DFT results

HSE06+D3 gives P4O6 in P21/m a formation energy of -1.57 eV/atom. As measured, it has a formation enthalpy of -1640 kJ/mol (298 K, relative to white phosphorus).

DFT-r2SCAN predicts that FeZr11Sn4O32 in P1 has a formation energy of -3.08 eV/atom.

DFT-r2SCAN gives L12-ordered Fe₃Pt a formation energy of -0.15 eV/atom.

DFT-HSE06 predicts that Ag2 As1 Cu1 S4 in I-42m has a formation energy of -0.18 eV/atom.

DFT-HSE06 gives Ga1 La7 O48 Y24 in R-3 a formation energy of -3.58 eV/atom.

r2SCAN+rVV10 predicts that Au1 Cd3 in P-3c1 has a formation energy of -0.16 eV/atom.

DFT-r2SCAN gives Al2 Ba3 N4 in Pnna a formation energy of -1.12 eV/atom.

DFT-r2SCAN predicts that Ba1 Mg31 P32 Ru32 in Cm (no spin) has a formation energy of -0.66 eV/atom.

DFT-HSE06 predicts that Bi3SbS6 in P21/m has a formation energy of -0.33 eV/atom.

r2SCAN+rVV10 predicts that half-Heusler YNiSb has a formation energy of -1.00 eV/atom.

r2SCAN+rVV10 predicts that InTaSe2 in P-6m2 has a formation energy of -0.73 eV/atom.

DFT-r2SCAN predicts that H3 Ta5 in P1 has a formation energy of -0.19 eV/atom.

DFT-r2SCAN gives layered LiMoO₂ in R-3m a formation energy of -2.00 eV/atom.

DFT-r2SCAN predicts that Sc3InO6 in Ia-3 has a formation energy of -3.33 eV/atom.

DFT-PBEsol gives Sb1 Tc2 Ti1 in Fm-3m a formation energy of -0.36 eV/atom.

DFT-r2SCAN predicts that Au1 Pd2 Th2 in P4/mbm has a formation energy of -0.83 eV/atom.

DFT-r2SCAN predicts that Ca2 Fe1 Ni16 in R3m has a formation energy of -0.06 eV/atom.

r2SCAN+rVV10 predicts that Cu1 Si2 Zr2 in C2/m has a formation energy of -0.83 eV/atom.

DFT-r2SCAN gives Ir1 Nd1 Zr1 in P4/nmm a formation energy of -0.74 eV/atom.

r2SCAN+rVV10 gives Sn4 Ti6 Zr1 in R-3m a formation energy of -0.48 eV/atom.

DFT-r2SCAN gives ordered CuBSe₀.₅S₁.₅ in C2 a formation energy of -0.38 eV/atom.

r2SCAN+rVV10 gives CaCuIn3 in Pmma a formation energy of -0.36 eV/atom.

DFT-r2SCAN predicts that ordered W₀.₉₃₇₅Mo₀.₀₆₂₅B in C2 has a formation energy of -0.38 eV/atom.

DFT-r2SCAN gives B3 Ca4 Lu1 O10 in Cm a formation energy of -3.23 eV/atom.